DFT results

| Crystal | System | Functional | ¹³C Fermi contact term a [MHz] | Dipolar part of the ¹³C hyperfine interaction, (A∥ − A_iso)/2 [MHz] | net spin within the atom's Voronoi cell [electrons] |
|---|---|---|---|---|---|
| diamond (C) | beryllium substitutional next to a beryllium substitutional, charge 0, spin 1, about C3v symmetry, nucleus: C with 4 C at 1.54 to 1.55 Å, 2.46 Å from the atom with the most spin, mean of 3 alike | PBEsol on HSE06 geometries | 4.48 | 1.55 | 0.021 |
| 4H-SiC | aluminum substitutional on silicon next to a chlorine substitutional on carbon, 4H polytype, charge -1, spin 1/2, on the hexagonal site of C and the quasi-cubic site of Si, about C1 symmetry, nucleus: C with 4 Si at 1.83 to 1.90 Å, 1.83 Å from the atom with the most spin | PBEsol on HSE06 geometries | 24.8 | 1.97 | 0.032 |